Simulation summary

gas-phase reaction As(OiPr)3 → As(OiPr)2 + OiPr by ωB97M(2)//PBE0-D3(BJ) (remark: not checked against measurements) → bond dissociation enthalpy at 298 K 340.5 kJ/mol
gas-phase reaction Cu(nacnac)(N2) → Cu(nacnac) + N2, nacnac: N,N'-dimethyl-2,4-pentanediiminato by CCSD(T)//PBE0-D3(BJ) → bond dissociation enthalpy at 298 K 47.2 kJ/mol
gas-phase reaction Sb(CF3)Cl2 → SbCl2 + CF3 by CCSD(T)//PBE0-D3(BJ) → bond dissociation enthalpy at 298 K 220.2 kJ/mol
gas-phase reaction TaCl4I → TaCl3I + Cl by ωB97M-V//PBE0-D3(BJ) → bond dissociation enthalpy at 298 K 335.5 kJ/mol, Gibbs energy of reaction at 298 K and 1 bar 291 kJ/mol, Gibbs energy of reaction at 500 K and 1 bar 261 kJ/mol, Gibbs energy of reaction at 700 K and 1 bar 231 kJ/mol
gas-phase reaction TaCl4(StBu) → TaCl4 + StBu by r²SCAN-D4//PBE0-D3(BJ) (remark: not checked against measurements) → bond dissociation enthalpy at 298 K 264.5 kJ/mol
gas-phase reaction RhCp(C2Me2)(CO) → RhCp(CO) + butyne, C2Me2: 2-butyne, butyne: 2-butyne by ωB97M-V//PBE0-D3(BJ) (remark: not checked against measurements; a ground state's spin is unsure) → bond dissociation enthalpy at 298 K 172.2 kJ/mol, Gibbs energy of reaction at 298 K and 1 bar 121 kJ/mol, Gibbs energy of reaction at 500 K and 1 bar 86 kJ/mol, Gibbs energy of reaction at 700 K and 1 bar 51 kJ/mol
gas-phase reaction BiMe2(NEtMe) → BiMe2 + NEtMe by PBE0-D3(BJ) (remark: not checked against measurements) → bond dissociation enthalpy at 298 K 167.5 kJ/mol, reaction entropy at 298 K and 1 bar 196 J/(mol K)
gas-phase reaction Hf(CH2Ph)Cl3 → HfCl3 + CH2Ph by ωB97M(2)//PBE0-D3(BJ) (remark: not checked against measurements) → bond dissociation enthalpy at 298 K 293.0 kJ/mol